Ca substituting for Mg (10-fold site) in BaMg8Al4 (I4/mmm) (1 in 32) was studied in r2SCAN meta-GGA, where its D(E) averaged from about 0.4 eV below to about 0.4 eV above EF equals 0.383 states/eV per atom.

K substituting for Sr in SrCa2WN4 (Pmn21) (1 in 4) was studied in DFT (PBEsol), where its energy of substitution equals 3.4 eV.